Calculated properties

Compound & Space group & System & Theory & Remark & Result \\
\hline
CuAu-I Ga$_{0.5}$Al$_{0.5}$As & - & substitutional cobalt impurity at the aluminum site (Co$_{Al}$), chemically ordered alloy & r2SCAN & - & cobalt Bader net charge at a total defect charge of +2 0.29 e; cobalt Bader net charge at a total defect charge of -1 0.55 e \\
OH-terminated amorphous TiO$_{2}$ (4.1 OH nm⁻²) & - & reaction C6H6N* + H2O → aniline + OH* at a full inhibitor layer of aniline (bound by aniline + OH* → C6H6N* + H2O; 2.7 per nm²), supercell area 1.46 nm², p$_{gas}$ = 10 Pa & transition-state theory on optB88-vdW//r2SCAN+rVV10 & r2SCAN+rVV10 missed its lab check on layers' densities and losses; one patch of a glass that a learned potential made & E$_{A}$ (Arrhenius) for volatile product desorption at 250 °C 0.86 eV; base-10 logarithm of the product desorption rate constant in s⁻¹ at 250 °C 9.8 \\
an extra Ru atom in amorphous Si3N4 & - & mean over cells' lowest sites & DD-PBE0 on r2SCAN geometries & not checked against measurements; a learned potential made the glass; the guest binds to a flaw of the glass in some cells & (3+/2+) triple donor level above the valence band 0.55 eV; (2+/+) double donor level above the valence band 1.68 eV; (+/0) donor level above the valence band 2.13 eV; (0/−) acceptor level above the valence band 2.84 eV \\
hydroxylated monoclinic ZrO2(-111), with 4.5 bridging OH per nm² & - & reaction MoCl5 → MoCl4* + Cl* at a full inhibitor layer of acetic acid (bound by AcOH + OH* → C2H3O2* + H2O; 4.5 per nm²), less one molecule per cell,, 1.33 nm² cell & rev-vdW-DF2//r2SCAN+rVV10 & not checked against measurements & ΔE$_{r}$ for forming the adsorbed products from the non-interacting reactants -0.51 eV \\
H3PO4-promoted Si–N hydrolysis of the silicon nitride model cluster Si(NH2)3-NHSi(OH)3 in water & - & plus 3 explicit H2O, etchant conc. 1 M, proceeding associatively & r2SCAN-D4/SMD//B3LYP-D4 & this method missed its lab check & G(TS4) − G(separated reactants) for Si–O bond formation at 25 °C -48.9 kJ mol⁻¹; Gibbs free energy of the fourth intermediate (adduct) relative to the separated reactants at 25 °C -84.3 kJ mol⁻¹; Gibbs free energy change from the isolated reactants to the fifth transition state, which involves 2 hydrogen transfers, at 25 °C -80.8 kJ mol⁻¹; relative Gibbs energy of intermediate 5 (adduct, 25 °C, separated reactants = 0) -107.6 kJ mol⁻¹; Gibbs energy of the sixth activated complex (Si-O cleavage) minus the summed Gibbs energies of the isolated reactants at 25 °C -39.4 kJ mol⁻¹; Gibbs free energy of intermediate 6 (adduct) relative to the separated reactants at 25 °C -80.0 kJ mol⁻¹ \\
SiO$_{2}$(101) (α-cristobalite, single SiOH: 4.9 nm⁻²) & - & Hf atom (in C9H17HfN2; bonded to 2 N and 5 C, and to O of the surface) of the adsorbed product of the step O-H* + HfCp(NMe2)3 → O-Hf(C5H5)(NMe2)2* + HNMe2, areal coverage of 0.61 per square nanometer & r2SCAN on r2SCAN+rVV10 geometries & the product may have lower forms & ground-state Bader charge of Hf 2.34 e; Hf Bader charge (core-hole state, incl. hole charge) 2.33 e; core-hole-induced increase in the adsorbate's Bader electron count (overestimates CT) 0.19 \\
Al$_{3}$V (103) surface & I4/mmm & outer planes as cut: Al/V/Al/Al at depths of 0.0/0.6/1.1/1.7 Å, axes: 3.8 × 3.8 × 8.3 Å & rev-vdW-DF2 & not checked against measurements & E$_{surf}$ (at mid-range chemical potentials) 2.5 J/m^2; E$_{surf}$ (Al-poor limit) 2.4 J/m^2; E$_{surf}$ (Al-rich limit) 2.5 J/m^2 \\
OH-terminated amorphous Al$_{2}$O$_{3}$ (7.2 OH nm⁻²) & - & reaction O-[C4H12NSi]* + WCl5 → O-WCl4* + [C4H12NSi]Cl at a full inhibitor layer of bis(dimethylamino)dimethylsilane (bound by SiMe2(NMe2)2 + H* → SiC4H12N* + C2H7N; 1.8 per nm²), less one molecule per cell,, supercell area 1.11 nm², p$_{gas}$ = 10 Pa & transition-state theory on r2SCAN+rVV10 & not checked against measurements; an unconfirmed saddle; one patch of a glass that a learned potential made; other bonds change too; the slab has a lower form; with estimated vibrations & log10 of the forward prefactor in s⁻¹ at 400 °C, with the adsorbed state as the initial state 13.2; common logarithm of the forward reaction rate coefficient (per second, from the adsorbed state) at 400 °C 5.4 \\
BC* on Si-terminated Mo$_{3}$Si(110) & - & - & RPBE//rev-vdW-DF2 & the same calculation in rev-vdW-DF2 missed its lab check & ΔE$_{form}$ with BH$_{3}$, CH$_{4}$ and H$_{2}$ gases as the energy reference 1.32 eV \\
the gas-phase dissociation RuMeF2⁺ → RuMeF⁺ + F & - & - & ωB97M-V//ωB97X-D3(BJ) & not checked against measurements; a ground state's spin is unsure & 0 K dissociation energy 3.33 eV \\
hydroxylated m-HfO$_{2}$($\bar{1}$11) with terminal and bridging OH coverages of 2.3 and 2.3 nm⁻² & - & O atom (in C2H7OSi; bonded to H and Si, and to Hf of the surface) of the adsorbed product of the step O-SiMe2(NMe2)* + H2O → O-SiMe2(OH)* + HNMe2 (earlier: SiMe2(NMe2)2 binds at O-H and loses NMe2 as HNMe2), areal coverage of 0.76 per square nanometer & r2SCAN+rVV10 & the product may have lower forms & O–H bond length 0.97 Å; O–Si bond length 1.73 Å; d(O–Hf_surf) 2.26 Å; z − z(top heavy atom of the adsorbate-free surface) 0.4 Å \\
4H-SiC & P6$_{3}$mc & complex of the fluorine interstitial and a substitutional aluminum impurity at the silicon site (F$_{i}$–Al$_{Si}$), 4H polytype, charge 0, Cs symmetry, local vibrational mode: the 2nd highest of 4, mostly of atoms other than the defect's F and Al, in a phonon gap & r2SCAN & - & fractional contribution to the mode kinetic energy from a C neighbour 2.36 Å away from the Al of the defect 0.52; fractional contribution to the mode kinetic energy from a C neighbour 1.96 Å away from the Al of the defect 0.11; fractional contribution to the mode kinetic energy from a C neighbour 1.93 Å away from the Al of the defect 0.05; fractional contribution to the mode kinetic energy from a C neighbour 1.92 Å away from the Al of the defect 0.05; fractional contribution to the mode kinetic energy from a Si neighbour 2.61 Å away from the Al of the defect 0.02 \\
amorphous phase of InGaZnO$_{4}$ (270 K/ps quench) & - & Zn atom (bonded to 3 O; to 4 O without the defect; 2.52 Å from the defect) at an O vacancy holding two H (charge +2; as one H on metal and a hydroxyl; the missing O was bonded to 1 In, 1 Ga and 2 Zn; nearest metals Ga at 1.8 Å, In at 2.1 Å, Zn at 2.4 Å, Zn at 2.5 Å and In at 3.5 Å) & r2SCAN & not checked against measurements; a learned potential made the glass; without the cell's charged background, about 0.2 eV higher per unit of positive charge; with the core hole its sign may differ & Zn 1s binding energy shift in the initial-state approximation, relative to the Zn mean in the pristine film 0.92 eV; ΔE$_{B}$(Zn 1s, initial state) with respect to the same site in the defect-free cell 0.59 eV \\
removal of one neutral chlorine atom from IrCl2Br⁺ in vacuum to leave IrClBr⁺ & - & - & ωB97M-V//ωB97X-D3(BJ) & not checked against measurements; a ground state's spin is unsure & 0 K dissociation energy 2.73 eV \\
amorphous form of AlOF & - & ligand transfer F* + BCl3 → Cl* + BFCl2, which hands Cl to a top Al atom (originally bonded to 4 F and 2 O), 1.39 nm² supercell & transition-state theory on RPBE//r2SCAN+rVV10 & r2SCAN+rVV10 missed its lab check on barriers; a lower path may exist; much of the barrier may be the way back from a partly reacted state; one site of one small amorphous model; the barrier may be largely the molecule's release from another site; the starting site has a lower form; this method's largest rise lies between other states & log10 of the rate of passing over the activation barrier in s⁻¹ per available site, gas reactant at 1 Torr, 150 °C -8.6; log10 of the rate of passing over the activation barrier in s⁻¹ per available site, gas reactant at 1 Torr, 250 °C -6.6; log10 of the rate of passing over the activation barrier in s⁻¹ per available site, gas reactant at 1 Torr, 350 °C -5.3 \\
CN on Ru(10$\bar{1}$1) & - & supercell area of 0.93 nm² & optB88-vdW//rev-vdW-DF2 & a forced packing, past saturation & adsorbate formation energy, averaged over all adsorbates at 11.9/nm², with respect to CH$_{4}$(g), NH$_{3}$(g) and H$_{2}$(g) 2.49 eV; adsorbate formation energy, averaged over all adsorbates at 15.1/nm², with respect to CH$_{4}$(g), NH$_{3}$(g) and H$_{2}$(g) 3.10 eV \\
the aqueous oxidation of the Ge-Sn bond of GeH2(OH)-SnH3 (a cluster model of GeSn) by H2O2 & - & 3 further explicit waters, etchant at 1 mol/L, one-step oxidation & ωB97M-V/C-PCM//B3LYP-D4 & this method missed its lab check; the change with temperature is unreliable; B3LYP-D4 and ωB97M-V disagree, so the saddle may be misplaced; probably too high, as this functional overestimates saddles with a long O-O bond & per-bond log10 TST rate (rate in s⁻¹) for 1 M etchant at T = 80 °C -10.6 \\
dissociation of adsorbed SiH$_{4}$ into adsorbed SiH$_{3}$ and H on Si-precovered Mo(110) (10.7 Si atoms per nm²) & - & supercell area of 1.12 nm² & harmonic transition-state theory on optB88-vdW//rev-vdW-DF2 & the same calculation in rev-vdW-DF2 missed its lab check on clean surfaces' barriers & log10(k$_{f}$/s⁻¹) at 200 °C 8.1; log10(k$_{f}$/s⁻¹) at 300 °C 8.6; log10(k$_{f}$/s⁻¹) at 400 °C 9.0; base-10 logarithm of the per-site reverse rate constant in s⁻¹ at 300 °C and unit coverages 1.9; log10 of the reactive uptake coefficient per gas-surface collision at T = 300 °C -2.6 \\
amorphous In-Ga-Zn oxide (In:Ga:Zn = 1:3:6) & - & O atom (neighbours Ga at 1.82 Å (which has 3 O), Zn at 1.88 Å (3 O), Zn at 1.90 Å (4 O); 2.79 Å from the defect) at an O vacancy (charge +1; the missing O was bonded to 2 Ga and 1 Zn; nearest metals Ga at 1.7 Å, Ga at 1.7 Å, Zn at 2.0 Å, Zn at 3.1 Å and Zn at 3.5 Å) & LAK on r2SCAN geometries & a learned potential made the glass; this form is never the stable one in HSE06 & local s spin magnetization inside the PAW sphere 0.008 electrons; p-projected spin density integrated over the atomic PAW sphere 0.053 electrons \\
GaN & - & argon interstitial (Ar$_{i}$) & r2SCAN with HSE06 band edges & the carriers may be the host's own; a lower state may be missing; the host's gap may be too narrow & (2+/+) double donor level above the valence band 0.56 eV; (2+/+) double donor level below the conduction band 2.66 eV; (+/0) donor level above the valence band 1.47 eV; (+/0) donor level below the conduction band 1.75 eV \\
TiH(CH$_{3}$)Cl$_{2}$* → Ti(CH$_{3}$)Cl$_{2}$* + H* on the Al-terminated Al$_{3}$Ti(110) surface & - & - & harmonic transition-state theory on r2SCAN+rVV10//rev-vdW-DF2 & the same calculation in rev-vdW-DF2 missed its lab check on barriers; may include the slab's own magnetism & base-10 logarithm of the per-site reverse rate constant in s⁻¹ at 300 °C and unit coverages 8.8 \\
an isolated pair of neutral Sn and W atoms & - & lowest electronic state found, relative to the separate atoms & scalar-relativistic MP2 & not checked against measurements; lacks spin-orbit coupling, which matters here & interaction energy at a separation of 1.1 Å 181.3 eV; interaction energy at a separation of 1.2 Å 118.8 eV; interaction energy at a separation of 1.3 Å 78.16 eV; interaction energy at a separation of 1.4 Å 51.21 eV; interaction energy at a separation of 1.5 Å 33.14 eV; interaction energy at a separation of 1.6 Å 21.26 eV \\
AlPd & P2$_{1}$3 & palladium self-interstitial (Pd$_{i}$) & PBEsol + defect scattering theory & not checked against measurements & dρ_0/dc (c → 0) 23.0 μΩ cm per at.% \\
Cu & Fm$\bar{3}$m & aluminum at a substitutional site (Al$_{Cu}$) & PBEsol + defect scattering theory & - & dρ_0/dc (c → 0) 1.07 μΩ cm per at.% \\